| Compound | System | Functional | Remark | Result |
|---|---|---|---|---|
| Ru(0001) + (2×2)-O_hcp at θ = 1/4 | reaction Hf(NMe2)4 → C8H23HfN4* + H* (by C-H scission, on the surface's metal atoms; Hf(NMe2)4 = tetrakis(dimethylamido)hafnium) at a full inhibitor layer of aniline (bound by aniline → C6H6N* + ½ H2; 4.0 per nm²), 1.76 nm² cell | rev-vdW-DF2//r2SCAN+rVV10 | not checked against measurements | transition-state level, with the zero of energy at the separated reactants 1.08 eV; activation barrier from the adsorbed state 1.69 eV; ΔE‡ shift of the TS level by the inhibitor (inhibited − uninhibited, best site on each) 3.00 eV |
| bare TiN(100) | reaction [C4H9S]* + RuCpEt(CO)2 → [C4H9S]Ru(C5H5)Et(CO)* + CO (RuCpEt(CO)2 = dicarbonyl(cyclopentadienyl)(ethyl)ruthenium) at a full inhibitor layer of butanethiol (bound by BuSH → C4H9S* + ½ H2; 5.6 per nm²), less one molecule per cell,, 1.78 nm² cell | optB88-vdW//r2SCAN+rVV10 | not checked against measurements; a higher saddle may lie on the way; from a constrained structure, not a true saddle; the reference layer relaxed to a lower form | transition-state level, with the zero of energy at the separated reactants 2.65 eV |
| amorphous HfO2 with 6.7 OH per nm² | reaction [C3H3N2]H* + HfCl4 → [C3H3N2]HfCl3* + HCl at a full inhibitor layer of imidazole (bound by imidazole + OH* → C3H3N2* + H2O; 3.3 per nm²), 1.19 nm² cell | HSE06-D3(BJ)//r2SCAN+rVV10 | not checked against measurements; an unconfirmed saddle; one patch of a glass that a learned potential made | transition-state level, with the zero of energy at the separated reactants -0.07 eV; activation barrier from the adsorbed state 2.31 eV |
| clean (110) surface of tungsten | reaction HfCl4 → HfCl3* + Cl* at a full inhibitor layer of 1-octanethiol (bound by OctSH → C8H17S* + ½ H2; 6.1 per nm²), 1.48 nm² cell | r2SCAN+rVV10 | not checked against measurements; a higher saddle may lie on the way; an unconfirmed saddle | transition-state level, with the zero of energy at the separated reactants 2.62 eV; activation barrier from the adsorbed state 2.90 eV; ΔE‡ shift of the TS level by the inhibitor (inhibited − uninhibited, best site on each) 5.64 eV |
| clean (110) surface of copper | reaction Hf(NMe2)4 → Hf(NMe2)3* + NMe2* (Hf(NMe2)4 = tetrakis(dimethylamido)hafnium) at a full inhibitor layer of aniline (bound by aniline → C6H6N* + ½ H2; 3.7 per nm²), less one molecule per cell,, 1.08 nm² cell | r2SCAN+rVV10 | not checked against measurements | transition-state level, with the zero of energy at the separated reactants -0.64 eV; activation barrier from the adsorbed state 1.04 eV; energy of the adsorbed products relative to the separated reactants -1.10 eV |
| amorphous SiO₂ with 4.1 OH per 100 Å² of surface | reaction [C8H17O3P]H* + MoO2Cl2 → [C8H17O3P]MoO2Cl* + HCl at a full inhibitor layer of octylphosphonic acid (bound by OctPO3H2 + OH* → PC8H18O3* + H2O; 4.1 per nm²), 1.45 nm² cell | r2SCAN+rVV10 | not checked against measurements; an unconfirmed saddle; one patch of a glass that a learned potential made; the slab has a lower form | transition-state level, with the zero of energy at the separated reactants 0.29 eV; activation barrier from the adsorbed state 0.82 eV |